First-principles data

Task: estimate the HSE06 result for PtPd₅B₄ (C2).
Answer: theoretical bandgap 0.00 eV

Task: estimate the HSE06 result for Pb₃O₄ (lead tetroxide) (Pbam).
Answer: theoretical bandgap 1.85 eV
Experiment gives Pb3O4 (P42/mbc) a band gap of 2.1 eV (n-type).

Task: estimate the LDA result for the (100) surface of CoHf₂Ge₂ (P4/mbm) (12.4 Å thick).
Answer: theoretical bandgap 0.00 eV

Q: What does HSE06 give for the (001) surface of RuTa₂Si₂ (C2/m) (7.9 Å thick)?
A: The theoretical bandgap is 0.00 eV.

Task: estimate the HSEsol result for a freestanding sheet of ordered MgBr₀.₅I₁.₅ (Pm) (thickness of 3 layers).
Answer: theoretical bandgap 4.51 eV

Q: What does HSEsol+SOC give for the (100) surface of anti-K2NiF4-type K₄OBr₂ (10.2 Å thick)?
A: The theoretical bandgap is 2.25 eV.

Task: estimate the HSE06 result for ordered In₀.₅Al₀.₅Sb (P4̄m2).
Answer: theoretical bandgap 1.15 eV

Q: What does HSE06 give for the (010) surface of SnCuPd₄ (C2/m) (12.9 Å thick)?
A: The theoretical bandgap is 0.00 eV.

Q: What does PBEsol+DMFT give for the (010) surface of Al₂Fe₃ (Fdd2) (12.3 Å thick)?
A: The theoretical bandgap is 0.00 eV.

Q: What does r2SCAN+SOC give for the (001) surface of GaIrSc (Pnma) (15.0 Å thick)?
A: The theoretical bandgap is 0.00 eV.

Task: estimate the r2SCAN result for the (110) surface of Ti2FePtSb2 (I-42d) (8.5 Å film).
Answer: theoretical bandgap 0.30 eV

Task: estimate the PBEsol result for the (101̄0) surface of GaCuU (P6₃/mmc) (7.9 Å thick).
Answer: theoretical bandgap 0.00 eV